Computed values

anti-aligned PtS2-on-H-MoTe2 bilayer in the AbA AcB registry, stacking order: bottom → top, anions: uppercase, in-plane lattices: strained to match
functional: optB86b-vdW
remark: not checked against measurements; sensitive to the choice of valence shells
energy relative to AbA BaC stacking: 93.36 meV per unit cell
vdW gap d_vdW (atomic plane to atomic plane): 3.845 angstrom

an antiparallel bilayer of HfS2 on H-MoTe2 midway between AbA BaC and AbA CbA stacking, sites lettered from the bottom, anions in capitals, strained to a common lattice
functional: r²SCAN+rVV10
remark: not checked against measurements; rough, as the gap is nearly or fully closed
energy relative to AbA BaC stacking: 9.66 meV per unit cell
vdW gap d_vdW (atomic plane to atomic plane): 3.416 angstrom
electrostatic potential of the top vacuum region relative to the bottom one: -139.0 mV

antiparallel bilayer of SnS2 on H-MoTe2 with its upper layer shifted 5/12 of the cell's long diagonal from AbA AcB stacking, sites lettered from the bottom, anions in capitals, strained to a common lattice, AbA BaC is at 1/3
functional: r²SCAN+rVV10
remark: not checked against measurements
energy relative to AbA BaC stacking: 11.94 meV per unit cell
vdW gap d_vdW (atomic plane to atomic plane): 3.351 angstrom
electrostatic potential of the top vacuum region relative to the bottom one: -98.6 mV